Calculated properties

amorphous Ga-Zn oxide (Ga:Zn = 2:1), O atom (neighbours Ga at 1.87 Å (which has 4 O), Ga at 1.90 Å (5 O), Ga at 1.91 Å (3 O); 4.31 Å from the defect) at an O vacancy holding one H (charge 0; as H on metal; the missing O was bonded to 2 Ga and 2 Zn; nearest metals Zn at 1.9 Å, Ga at 2.0 Å, Zn at 2.4 Å, Ga at 2.4 Å and Zn at 3.4 Å) by HSE06 on r2SCAN geometries (remark: not checked against measurements; a learned potential made the glass; it may ionize in a larger cell; this form is never the stable one in HSE06) -> ¹⁷O Fermi contact term -131 MHz, ¹⁷O HFC tensor principal value of least magnitude -116 MHz, oxygen-17 principal hyperfine parameter A of intermediate magnitude -117 MHz, largest-magnitude principal component of the oxygen-17 hyperfine interaction -161 MHz
amorphous InGaZnO$_4$ with a low mass density of 4.75 g cm⁻³, O atom (neighbours Ga at 1.82 Å (which has 4 O), In at 2.12 Å (5 O), In at 2.14 Å (3 O); 3.41 Å from the defect) at an O vacancy holding one H (charge 0; as H on metal; the missing O was bonded to 2 In and 1 Ga; nearest metals Ga at 1.8 Å, In at 2.3 Å, Zn at 2.9 Å, In at 3.0 Å and Ga at 3.1 Å) by HSE06 on r2SCAN geometries (remark: not checked against measurements; a learned potential made the glass; this form is never the stable one in HSE06) -> ¹⁷O Fermi contact term -97.0 MHz, ¹⁷O HFC tensor principal value of least magnitude -86.0 MHz, oxygen-17 principal hyperfine parameter A of intermediate magnitude -86.0 MHz, largest-magnitude principal component of the oxygen-17 hyperfine interaction -118 MHz